Calculated properties

crystal & space group & method & remark & mixing energy relative to Sr2SnO4 and Ba2SnO4 in the Cmce structure [meV per atom] \\
\hline
BaSrSnO4 & Cmc21 & DFT (LDA) & doubtful: it includes the strain energy of another functional's geometry & 17.90 \\